We ran r2SCAN ΔSCF on r2SCAN+rVV10 geometries on a Si atom (in Cl3Si; bonded to 3 Cl, and to O of the surface) of reacted SiCl4 (split into Cl3Si (on O) and Cl (on La)) on hydroxyl-terminated hexagonal La2O3(0001) with a surface OH density of 10.0 nm⁻² (adsorption density 0.83 nm⁻²) (remark: not checked against measurements; one of several forms of this termination; the surface is metastable, as it has a lower form; other products may be lower) and found that its initial-state part of the Si 2p3/2 shift (relative to Si bonded to 4 Cl in gaseous SiCl4) is -2.55 eV.